Calculated properties

When ZnO with 25% cation-site Be doping in the layered-hexagonal (h-BN-type) phase, layers held planar (clamped to the wurtzite phase's (0001) plane at +2% biaxial strain, one quasi-random Zn36Be12O48 cell) is calculated with HSE06 on r2SCAN+rVV10 geometries (remark: not checked against measurements), the highest occupied eigenvalue with the wurtzite film's set to zero (anion alignment) is 0.06 eV and the lowest unoccupied level with respect to that of the wurtzite film, using the anions for alignment is 0.18 eV.

When layered hexagonal (held flat) AlN with Mg on 16.7% of the cation sites and Ti on 16.7% of the cation sites (clamped to the wurtzite phase's (0001) plane at -2% biaxial strain, one quasi-random Al32Mg8Ti8N48 cell) is calculated with HSE06 on r2SCAN+rVV10 geometries (remark: not checked against measurements), the highest occupied eigenvalue with the wurtzite film's set to zero (anion alignment) is 0.81 eV and the lowest unoccupied level with respect to that of the wurtzite film, using the anions for alignment is -0.33 eV.